Computed values

Q: What does r2SCAN give for an O atom (bonded to 2 Ga and 1 Zn; 3.93 Å from the defect) at interstitial H (charge -1; as H on metal; nearest metals In at 1.8 Å, In at 2.8 Å, Ga at 3.0 Å, Zn at 3.2 Å and In at 3.3 Å) in low-density amorphous InGaZnO$_{4}$ (5.24 g/cm³) (remark: not checked against measurements; a learned potential made the glass; usually not the lowest form at this charge; includes a lasting rearrangement of the glass; without the cell's charged background, about 0.2 eV higher per unit of positive charge; with the core hole its sign may differ)?
A: The initial-state O 1s core-level binding energy shift relative to the O average in the defect-free film is 0.46 eV and the initial-state ΔBE(O 1s) vs. the same atom without the defect is 0.07 eV.